Calculated properties

MoW3N8 in P-6m2, No. 187 by optB86b-vdW => electron band mass 0.69 m₀
PbCdSe2 in P-4m2, No. 115 by rVV10+SOC => electron band mass 0.88 m₀
In2Al5P3As4 in R3m, No. 160 by r2SCAN+D4 => electron band mass 0.34 m₀
Pb4Cd2S3Se3 in C2/m, No. 12 by GLLB-SC (remark: doubtful) => electron band mass 0.20 m₀
Ba2AuP in R3m, No. 160 by TASK => electron band mass 0.55 m₀
Hg3ZnSTe3 in R3m by HSE06 hybrid DFT => electron band mass 0.05 m₀
BeCd3STe3 in P3m1, No. 156 by GLLB-SC => electron band mass 0.14 m₀
CdSnGeO5 in C2/c, No. 15 by DFT (PBEsol) => electron band mass 0.24 m₀
Cu3VO3Te in R3m, No. 160 by DFT (PBEsol) (remark: doubtful) => electron band mass 0.52 m₀
CdZn5S3Se3 in P3m1, No. 156 by mBJ => electron band mass 0.24 m₀
Li3NbSe3Te in R3m by WC => electron band mass 1.57 m₀
CdGa2SiAs4 in I-42m, No. 121 by HSE06 hybrid DFT => electron band mass 0.07 m₀
ScAl5N6 in P3m1, No. 156 by DFT-LDA => electron band mass 0.97 m₀
InAl4P4Sb in R3m by BEEF-vdW => electron band mass 0.38 m₀
Ag4OSe in P4mm, No. 99 by r2SCAN+D3(BJ) (remark: doubtful: it relaxed to a cell whose proportions differ from the given one's by over 8%) => electron band mass 0.19 m₀
Ti4Ni3PtGe4 in P-43m by DFT-LDA => electron band mass 0.79 m₀